[r²SCAN+rVV10] amorphous Si₃N₄ slab terminated by NH₂ (4.3 nm⁻²) and NH (4.3 nm⁻²), surface Si atom (bonded to 3 N, and to C of the adsorbate; 1.3 Å below the adsorbate-free surface's top heavy atom) beside reacted InMe3 (split into C2H6In (on N) and CH3 (on Si)), coverage 0.86 per nm² (remark: one small patch, and a learned potential made the glass; the surface is metastable, as it has a lower form; other products may be lower): min. Si-N bond distance = 1.73 Å, longest Si-N bond distance = 1.75 Å, Si–C(ads) bond length = 1.87 Å